Calculated properties

1. reaction Co(tmeda)Cl2* + H* → Co(tmeda)Cl* + HCl* on Si-terminated CoSi2(111), tmeda: tetramethylethylenediamine: rev-vdW-DF2 (remark: this method puts whole depositions too far uphill) reaction energy for separately adsorbed reactants and products 0.50 eV
2. Br-covered Ta(110) (3.3 Br atoms per nm² on the terrace), etch step *TaBr2 + *Br → TaBr3(g) (the Ta is an adatom, and takes Br from the terrace), 1.23 nm^2 surface supercell: rev-vdW-DF2//r2SCAN+rVV10 (remark: not checked against measurements; other bonds change too) reaction energy excluding product desorption 0.79 eV
3. LiF (100) surface, ligand transfer F* + CH3COOH → CH3COO* + HF, which hands CH3COO to a top Li atom (originally bonded to 5 F), 1.18 nm^2 surface supercell: ωB97M-V//r2SCAN+rVV10 (remark: not checked against measurements; the ligand ends on another atom) reaction energy ΔE = E(separated products) − E(separated reactants) 0.55 eV
4. reaction Rh(CH2CHCHCH2)(Cp)* + O* → Rh(CH2CHCHCH2)* + cyclo[CH(O)CHCHCHCH]* on Rh(211): r2SCAN+rVV10//rev-vdW-DF2 (remark: this method puts whole depositions too far uphill; the slab's lower magnetic state isn't used) reaction energy for separately adsorbed reactants and products -0.26 eV
5. (2×1)-reconstructed Si(100) surface with each dimer atom capped by a single H, etch step (*Si)2(*SiH)Si• + PF5(g) → (*Si)2(*SiH)SiF + PF4(g) (the dangling bond taking F from PF5), supercell cross-section 1.18 nm²: rev-vdW-DF2//r2SCAN+rVV10 (remark: not checked against measurements; other bonds change too) reaction energy ΔEr (free reactants → free products) -0.38 eV, reaction energy ΔEr (free reactants to adsorbed products, desorption excluded) -0.79 eV, desorption energy of the gas-phase product 0.41 eV
6. the reaction CH3CH2I* → CH2CH2I* + H* on Ru(0001) precovered with 5.9 Cl per nm², 1.02 nm² cell: r2SCAN+rVV10//rev-vdW-DF2 (remark: not checked against measurements) reaction energy for separately adsorbed reactants and products 0.49 eV
7. surface reaction of acac ligands with adsorbed CH3CH2OH to adsorbed Hacac and CH3CH2O on Pt(111), Hacac: acetylacetone (enol), acac: acetylacetonate: RPBE//rev-vdW-DF2 (remark: not checked against measurements) reaction energy for separately adsorbed reactants and products 0.50 eV
8. the reaction SiH2I2* → SiH2I* + I* on Si-terminated IrSi(011) (axes b < a < c) precovered with 5.1 F per nm², 1.57 nm² cell: RPBE//rev-vdW-DF2 (remark: not checked against measurements; it may split as it lands; a bond is so stretched that an adsorbate may be little more than its pieces; an adsorbed state may be short-lived) reaction energy for separately adsorbed reactants and products -1.57 eV
9. α-cristobalite SiO2(101) with 4.9 NH2 per nm², etch step (*O)SiF3 + HCl(g) → *OH + SiClF3(g) (HCl breaking the last Si-O back bond; once the site has reacted with 2 HF), supercell cross-section 1.63 nm²: HSE06-D3(BJ)//r2SCAN+rVV10 with a CCSD(T) cluster correction (remark: not checked against measurements; the surface is metastable, as it has a lower form) reaction energy ΔEr (free reactants → free products) 0.81 eV, reaction energy ΔEr (free reactants to adsorbed products, desorption excluded) 0.37 eV
10. a-SiCN:H with 21 at.% H (modeled as Si46N32C26H28), reaction Si-C + H2 → Si-H + H-C of one molecule with one Si-C bond, reaction at one 1.9 Å bond selected for a low product state, where the attacked Si has 2 N and 2 C ligands and the departing C binds 3 Si at 110° and 117° to that bond: PBE0-D3(BJ) on r2SCAN+rVV10 geometries (remark: the same calculation in r2SCAN+rVV10 missed its lab check on reaction energies; the glass is a bond-switching model; other bonds change too; this glass's gap and easiest reactions may be those of defects) overall reaction energy from the free gas molecule and guest-free glass to the product (negative if downhill) -1.77 eV
11. amorphous-phase La2Si2O7, reaction La-O + HBr → La-Br + H-O of one molecule with one La-O bond, lowest located in a site search for this bond type: r2SCAN on r2SCAN+rVV10 geometries (remark: the same calculation in r2SCAN+rVV10 missed its lab check on reaction energies; a learned potential made the glass; the search is unsure in glasses with a metal; the attacked bond doesn't fully break) overall reaction energy from the free gas molecule and guest-free glass to the product (negative if downhill) -1.54 eV
12. amorphous-phase Na2Si2O5, reaction Si-O + HF → Si-F + H-O of one molecule with one Si-O bond, lowest located in a site search for this bond type: PBE0-D3(BJ) on r2SCAN+rVV10 geometries (remark: the same calculation in r2SCAN+rVV10 missed its lab check on reaction energies; a learned potential made the glass; the search is unsure in glasses with a metal; the attacked bond doesn't fully break) overall reaction energy from the free gas molecule and guest-free glass to the product (negative if downhill) -1.34 eV
13. hydrogen-terminated diamond(111), one H atom per top C, etch step (*C)3CH + I(g) → (*C)3C• + HI(g) (I• taking H), 0.88 nm^2 surface supercell: r2SCAN+rVV10 (remark: not checked against measurements; without the halogen atom's spin-orbit coupling) reaction energy ΔE = E(separated products) − E(separated reactants) 0.97 eV
14. wurtzite-phase ZnO(0001) after fluorination, with 5.6 bridging F per nm², etch step *ZnF + HCl(g) → *ZnF-Cl + H (on 1 F), where Cl is shared with Zn (HCl splitting its H-Cl bond), Zn site with starting neighbours O 1.93 Å, O 1.93 Å, O 1.94 Å, F 2.07 Å, cell area 1.08 nm²: RPBE//r2SCAN+rVV10 (remark: not checked against measurements; the polar slab has an unscreened field) product energy minus the sum of the isolated reactant energies -0.53 eV
15. Al(CH3)3F* + WOF3* → Al(CH3)2F* + WO(CH3)F3* on W(110): optB88-vdW//rev-vdW-DF2 (remark: this method puts whole depositions too far uphill; a pose with a barely broken bond is lower; a bond is so stretched that an adsorbate may be little more than its pieces) reaction energy for separately adsorbed reactants and products -0.13 eV
16. fivefold site of GaF3(01-12), ligand transfer F* + BCl3 → Cl* + BFCl2, which hands Cl to a top Ga atom (originally bonded to 5 F; already with 1 Cl in place of as many F), 2.01 nm^2 surface supercell: RPBE//r2SCAN+rVV10 (remark: not checked against measurements; other bonds change too; the ligand ends on another atom) reaction energy ΔE = E(separated products) − E(separated reactants) -0.95 eV, product desorption energy -1.00 eV
17. the reaction CHNH* → HCN* + H* on Al/Cu-terminated η2-CuAl(001) (axes b < c < a): r2SCAN+rVV10//rev-vdW-DF2 (remark: not checked against measurements) reaction energy for separately adsorbed reactants and products 0.89 eV
18. Cl transfer to the surface (SiCl4* → SiCl3* + Cl*) on the Si-terminated Mo3Si(110) slab with a preadsorbed C layer of 8.9 atoms nm⁻², cell cross-section 1.35 nm^2: rev-vdW-DF2 (remark: not checked against measurements; the surface itself rearranges; an adsorbed state may be short-lived; may include a further rebuilding of the surface) reaction energy for separately adsorbed reactants and products -1.21 eV
19. reaction Hf(NH3)CpCl2* → Hf(NH2)CpCl2* + H* on Hf/N-terminated HfN(100): optB88-vdW//rev-vdW-DF2 (remark: this method puts whole depositions too far uphill) reaction energy for separately adsorbed reactants and products -1.92 eV
20. stepped (000-1) surface of 4H-SiC (bilayer step height), all other surface sites capped by H, reaction CH3Cl(g) → CH3* + Cl* (dissociative adsorption) at two neighbouring atoms of a step's edge (bare Si and bare Si), periodic surface cell, 2.62 nm²: ωB97M-V//r2SCAN+rVV10 (remark: not checked against measurements; a structure isn't fully relaxed; its electronic state is in doubt) reaction energy with the separated reactants as the zero of energy, to the product -5.20 eV
21. amorphous GeSe2, reaction Ge-Se + NH3 → Ge-NH2 + H-Se of one molecule with one Ge-Se bond, at one 2.35 Å bond picked as typical, with the attacked Ge bonded to 4 Se, and the leaving Se to 2 Ge at an angle of 107° to the bond: PBE0-D3(BJ) on r2SCAN+rVV10 geometries (remark: the same calculation in r2SCAN+rVV10 missed its lab check on reaction energies; a learned potential made the glass) overall reaction energy from the free gas molecule and guest-free glass to the product (negative if downhill) 0.79 eV
22. reaction ZrCpCl3* + SiH3* → ZrCpCl2* + SiH3Cl* on Si-terminated ZrSi2(021) (axes c < a < b): rev-vdW-DF2 (remark: this method puts whole depositions too far uphill) reaction energy for separately adsorbed reactants and products 0.52 eV
23. CH2CHCHC(ads) → CHCHCHC(ads) + H(ads) on the Ir(100) surface: rev-vdW-DF2 (remark: not checked against measurements) reaction energy for separately adsorbed reactants and products -0.42 eV
24. Co(PF3)4* fragmentation step giving Co(PF3)3* + PF3* on an Co(0001) slab: optB88-vdW//rev-vdW-DF2 (remark: this method puts whole depositions too far uphill; a bond is so stretched that an adsorbate may be little more than its pieces; a ligand is bound by another atom than usual) reaction energy for separately adsorbed reactants and products -1.69 eV
25. amorphous CaMgSi2O6, reaction Mg-O + NH3 → Mg-NH2 + H-O of one molecule with one Mg-O bond, at one 1.99 Å bond picked as typical, with the attacked Mg bonded to 5 O, and the leaving O to 1 Si, 1 Mg and 1 Ca at angles of 101° and 114° to the bond: r2SCAN+rVV10 (remark: this method missed its lab check on reaction energies; a learned potential made the glass; other bonds change too; the search is unsure in glasses with a metal; the product is barely a minimum) overall reaction energy from the free gas molecule and guest-free glass to the product (negative if downhill) 1.83 eV
26. reaction Al(EtCp)(CH3)2* → Al(CH3)2* + (EtCp)* on Al-terminated NiAl(100): rev-vdW-DF2 (remark: this method puts whole depositions too far uphill; an adsorbate's ring lies on the surface, and has nearly left its metal) reaction energy for separately adsorbed reactants and products -0.64 eV
27. bare NiO(100) surface, etch step *OH + *OH → *O + H2O(g) (H2O forming from OH and a neighbouring OH; once the site has reacted with 2 HBr), 1.38 nm^2 surface supercell: RPBE//r2SCAN+rVV10 (remark: not checked against measurements; no Hubbard U; the initial surface may have a lower form) reaction energy excluding product desorption 0.71 eV
28. the reaction Ni(CH2CHCH2)* → Ni* + CH2CHCH2* on Si-terminated NiSi2(111) precovered with 15.6 Ni per nm², 1.15 nm² cell: rev-vdW-DF2 (remark: this method puts whole depositions too far uphill) reaction energy for separately adsorbed reactants and products 0.58 eV
29. hydroxylated h-La2O3(0001) with 10.0 OH/nm², reaction O-H* + O-AlEt2* → (O)2AlEt* + C2H6 (later ligand exchange; following O-H* + AlEt3 → O-AlEt2* + C2H6; the grafted Al is bonded to one O and one OH of the surface), periodic surface cell, 1.20 nm²: r2SCAN+rVV10 (remark: not checked against measurements; may be largely strain; other bonds change too) reaction energy with products at infinite separation -0.49 eV, surface reaction energy excluding product desorption -0.78 eV, desorption energy of the gaseous product 0.28 eV
30. porous organosilicate glass (SiCOH) with a CH3:Si ratio of 2:3 (Si27C18O45H54 model), reaction Si-CH3 + H2S → Si-SH + CH4 of one molecule with one Si-CH3 bond, for one 1.84 Å Si–C bond selected for low transition-state energy, attacked Si coordinated by 3 O and 1 C, leaving C by 3 H and 1 Si, at 111°, 111° and 111° to the breaking bond: r2SCAN on r2SCAN+rVV10 geometries (remark: the same calculation in r2SCAN+rVV10 missed its lab check on reaction energies; the glass is a bond-switching model) ΔEr (free gas + empty glass → reacted glass + free gaseous byproduct, < 0 if favorable) -0.66 eV
31. the reaction SiF2I* → SiF2* + I* on Si-terminated Mo5Si3(110): rev-vdW-DF2 (remark: not checked against measurements) reaction energy for separately adsorbed reactants and products -1.02 eV
32. the reaction CuI* + Zn* → ZnI* + Cu* on Cu(111): RPBE//rev-vdW-DF2 (remark: this method puts whole depositions too far uphill; an adsorbate has partly split) reaction energy for separately adsorbed reactants and products 0.09 eV